DFT results

crystal  symmetry  functional  result
tetragonal Cs2NiO2  I4/mmm  r2SCAN+rVV10  largest atomic moment 1.26 μB; magnetisation 0.00 T; lead of parallel spins over the best other order -5 meV per magnetic atom
trigonal CdGa2I2Br6  P-3  rev-vdW-DF2  energy of formation -0.67 eV/atom